According to r²SCAN, Pb6STe5 [P-3m1] has an energy of formation of -0.53 eV per atom.

According to HSE, trigonal Ba$_3$La$_6$Co$_2$Cu [P-31m] has an energy of formation of 0.08 eV per atom.